We ran rev-vdW-DF2 on RhF3 adsorbed on Rh(111) (remark: some starts fell apart, so it may be short-lived) and found that its shortest bond from adsorbate Rh to surface Rh is 2.46 Å, its shortest bond from adsorbate F to surface Rh is 2.09 Å and its longest Rh-F bond length within the adsorbate is 2.02 Å.